r²SCAN gives WMg2B6 [P6/mmm] a width of the energy range where the principal components of Re ε differ in sign of 0.71 eV and an average interband contribution to Im(ε) in the 800–2500 nm range of 6.7.